Simulation summary

La4 Sr1 Te5(100) slab in I4/mmm, slab thickness = 4.5 Å | r2SCAN meta-GGA | surface energy γ: 0.73 J/m²
Ba1 Fe1 Mo1 P2(100) slab in I4̄m2, slab thickness = 7.7 Å | SevenNet-l3i5 (machine-learned potential) | surface energy γ: 0.91 J/m²
Mo1 Nb2 Zn1(110) slab in P4/mmm, slab thickness = 6.9 Å | rev-vdW-DF2 (remark: doubtful: it includes the strain energy of another functional's geometry) | surface energy γ: 2.44 J/m²
Ag2 Nb3(110) slab in I4/mmm, slab thickness = 7.1 Å | PET-MAD-S 1.6 (machine-learned potential) | surface energy γ: 1.80 J/m²
Co2 Nb1 Sb2 Sc1(010) slab in Pmn2₁, slab thickness = 8.4 Å | r2SCAN+rVV10 | surface energy γ: 2.26 J/m²
MoSi2-type Ti₂Pd(101) slab in I4/mmm, slab thickness = 11.8 Å | AM05 (remark: doubtful: it includes the strain energy of another functional's geometry) | surface energy γ: 2.38 J/m²
TiTaMoAl in P4mm, (110) surface, 11.5 Å film | PET-MAD-S 1.6 (machine-learned potential) | surface energy γ: 2.41 J/m²
Fe4PtPd2Ni3 in P4mm, (110) surface, 5.5 Å film | DFT (PBEsol) | surface energy γ: 2.33 J/m²
Au1 Cu1 Sn3(010) slab in P1̄, slab thickness = 13.8 Å | HSEsol (remark: doubtful: it includes the strain energy of another functional's geometry) | surface energy γ: 0.48 J/m²
P1 Pd1 Ru1(110) slab in F4̄3m, slab thickness = 9.8 Å | optB88-vdW | surface energy γ: 1.72 J/m²
Al1 Cu3(101̄0) slab in P6₃/mmc, slab thickness = 8.9 Å | PET-OMat-S (machine-learned potential) | surface energy γ: 1.43 J/m²
W2RuPt in I4/mmm, (100) surface, 5.8 Å film | DFT-LDA (remark: doubtful: it includes the strain energy of another functional's geometry) | surface energy γ: 3.93 J/m²
Al1 Ba1 Ga3(100) slab in I4mm, slab thickness = 13.6 Å | rev-vdW-DF2 (remark: doubtful: it includes the strain energy of another functional's geometry) | surface energy γ: 0.82 J/m²
Fe2 Ge2 Y1(100) slab in I4/mmm, slab thickness = 5.9 Å | DFT (PBEsol) | surface energy γ: 2.01 J/m²
In3PAs2 in Imm2, (100) surface, 8.5 Å film | DFT (PBEsol) | surface energy γ: 0.57 J/m²
Hg1 Mg1 S4 Zn2(112̄0) slab in R3m, slab thickness = 7.8 Å | HSEsol (remark: doubtful: it includes the strain energy of another functional's geometry) | surface energy γ: 0.41 J/m²
B1 Rh6 Ti2(111) slab in Fm3̄m, slab thickness = 18.0 Å | HSE06 hybrid DFT (remark: doubtful: it includes the strain energy of another functional's geometry) | surface energy γ: 2.51 J/m²
Ir1 Ru1(101̄0) slab in P3̄m1, slab thickness = 9.4 Å | r2SCAN+rVV10 (remark: doubtful: it includes the strain energy of another functional's geometry) | surface energy γ: 3.39 J/m²
Au2 Mg3 Zn4(010) slab in C2/m, slab thickness = 4.3 Å | PET-MAD-S 1.6 (machine-learned potential) | surface energy γ: 0.98 J/m²
Au1 Bi1 In1 Ni3(112̄0) slab in P3m1, slab thickness = 8.8 Å | r2SCAN+rVV10 | surface energy γ: 1.02 J/m²
Ca1 Ge1 Mg1(100) slab in Pnma, slab thickness = 18.5 Å | DFT (PBEsol) | surface energy γ: 0.91 J/m²
Cd2 S1 Se1(112̄0) slab in P3m1, slab thickness = 8.4 Å | DFT-LDA (remark: doubtful: it includes the strain energy of another functional's geometry) | surface energy γ: 0.41 J/m²
MnAgAl2 in P4/mmm, (110) surface, 3.9 Å film | PET-OMat-S (machine-learned potential) | surface energy γ: 1.29 J/m²
Ni3 V1(100) slab in Pmmn, slab thickness = 8.1 Å | r2SCAN+rVV10 | surface energy γ: 2.81 J/m²
CsAuF6 in R-3m, (11-20) surface, 16.1 Å film | HSE12 (remark: doubtful: it includes the strain energy of another functional's geometry) | surface energy γ: 0.07 J/m²
Co1 Sc3 Zn2(110) slab in P4/mmm, slab thickness = 6.8 Å | HISS (remark: doubtful: it includes the strain energy of another functional's geometry) | surface energy γ: 1.62 J/m²
Au2 Ga1 Mn1(110) slab in Fm3̄m, slab thickness = 8.9 Å | r2SCAN meta-GGA | surface energy γ: 0.84 J/m²
Br4 Cs2 Pb1(100) slab in C2/m, slab thickness = 12.5 Å | r2SCAN meta-GGA | surface energy γ: 0.14 J/m²
Sr2IrZn in R3m, (11-20) surface, 6.5 Å film | vdW-DF (remark: doubtful: it includes the strain energy of another functional's geometry) | surface energy γ: 0.86 J/m²
Ag1 Ge1 In1 O4(100) slab in I4̄, slab thickness = 5.4 Å | SOGGA (remark: doubtful: it includes the strain energy of another functional's geometry) | surface energy γ: 0.71 J/m²
Cs1 F6 Li1 Zr1(112̄0) slab in P312, slab thickness = 8.2 Å | r2SCAN meta-GGA | surface energy γ: 0.61 J/m²
Cr1 Mo1 N4 Ta2(112̄0) slab in P6̄m2, slab thickness = 4.2 Å | r2SCAN+rVV10 | surface energy γ: 2.89 J/m²